Calculated properties

barium disilicide in No. 212 was studied in r²SCAN, where its electron DOS effective mass equals 2.5 m_0, its conduction-band effective DOS at room temperature equals 1e+20 per cm³, its CB1–CB2 separation equals 0.52 eV, its mh* equals 0.24 m_0, its hole DOS mass mdh equals 0.75 m_0 and its valence band effective density of states Nv at room temperature equals 1.6e+19 per cm³.

K₃Pm₃US₈ in No. 166 was studied in r2SCAN+rVV10, where its electron DOS effective mass equals 9.1 m_0, its conduction-band effective DOS at room temperature equals 6.9e+20 per cm³, its spacing of the two lowest conduction bands in the spin channel of the CBM equals 0.13 eV, its mh* equals 19 m_0, its hole DOS mass mdh equals 9.8 m_0 and its valence band effective density of states Nv at room temperature equals 7.7e+20 per cm³.

BaSr2F7 in C2/m was studied in r²SCAN, where its electron DOS effective mass equals 8.6 m_0, its conduction-band effective DOS at room temperature equals 6.3e+20 per cm³, its mh* equals 8.6 m_0, its hole DOS mass mdh equals 4.1 m_0, its valence band effective density of states Nv at room temperature equals 2.1e+20 per cm³ and its separation of the two highest valence bands in the VBM spin channel equals 0.14 eV.

Within r²SCAN, CaCu₂O₄ in No. 141 is found to have an electron DOS effective mass of 4.9 m_0, a conduction-band effective DOS at room temperature of 2.7e+20 per cm³, a CB1–CB2 separation of 0.00 eV, a mh* of 3.2 m_0, a hole DOS mass mdh of 2.9 m_0 and a valence band effective density of states Nv at room temperature of 1.3e+20 per cm³.

Within r²SCAN, silver hexafluorophosphate in No. 225 is found to have an electron DOS effective mass of 0.65 m_0, a conduction-band effective DOS at room temperature of 1.3e+19 per cm³, a mh* of 8.5 m_0, a hole DOS mass mdh of 24 m_0, a valence band effective density of states Nv at room temperature of 3e+21 per cm³ and a VB1–VB2 splitting of 0.00 eV.

Within r²SCAN, strontium metavanadate in No. 21 is found to have an electron DOS effective mass of 4.2 m_0, a conduction-band effective DOS at room temperature of 2.2e+20 per cm³, a CB1–CB2 separation of 0.05 eV, a mh* of 7.0 m_0, a hole DOS mass mdh of 5.5 m_0 and a valence band effective density of states Nv at room temperature of 3.3e+20 per cm³.

Within r2SCAN+rVV10, SrYCuTe₃ in No. 63 is found to have an electron DOS effective mass of 0.67 m_0, a conduction-band effective DOS at room temperature of 1.4e+19 per cm³, a CB1–CB2 separation of 0.27 eV, a mh* of 0.58 m_0, a hole DOS mass mdh of 0.93 m_0 and a valence band effective density of states Nv at room temperature of 2.2e+19 per cm³.

K₅NbO₅ in No. 15 was studied in r²SCAN, where its electron DOS effective mass equals 0.60 m_0, its conduction-band effective DOS at room temperature equals 1.2e+19 per cm³, its CB1–CB2 separation equals 0.77 eV, its mh* equals 20 m_0, its hole DOS mass mdh equals 23 m_0 and its valence band effective density of states Nv at room temperature equals 2.8e+21 per cm³.

Cs₃AcU₂Te₆ in No. 12 was studied in r2SCAN+rVV10, where its electron DOS effective mass equals 0.69 m_0, its conduction-band effective DOS at room temperature equals 1.4e+19 per cm³, its spacing of the two lowest conduction bands in the spin channel of the CBM equals 0.24 eV, its energy of the opposite-spin conduction band minimum above the CBM equals 0.25 eV, its mh* equals 9.4 m_0 and its hole DOS mass mdh equals 9.7 m_0.

Li₇Cu₂N₃ in No. 166 was studied in r²SCAN, where its electron DOS effective mass equals 0.59 m_0, its conduction-band effective DOS at room temperature equals 1.1e+19 per cm³, its CB1–CB2 separation equals 2.06 eV, its mh* equals 1.7 m_0, its hole DOS mass mdh equals 2.8 m_0 and its valence band effective density of states Nv at room temperature equals 1.2e+20 per cm³.

Within r²SCAN, RbBi₃O₄Cl₂ in No. 38 is found to have an electron DOS effective mass of 1.1 m_0, a conduction-band effective DOS at room temperature of 2.9e+19 per cm³, a CB1–CB2 separation of 1.01 eV, a mh* of 3.5 m_0, a hole DOS mass mdh of 9.7 m_0 and a valence band effective density of states Nv at room temperature of 7.6e+20 per cm³.

Ba₄AsPI₂ in No. 10 was studied in r2SCAN+rVV10, where its electron DOS effective mass equals 1.1 m_0, its conduction-band effective DOS at room temperature equals 2.8e+19 per cm³, its CB1–CB2 separation equals 0.00 eV, its mh* equals 4.3 m_0, its hole DOS mass mdh equals 5.3 m_0 and its valence band effective density of states Nv at room temperature equals 3.1e+20 per cm³.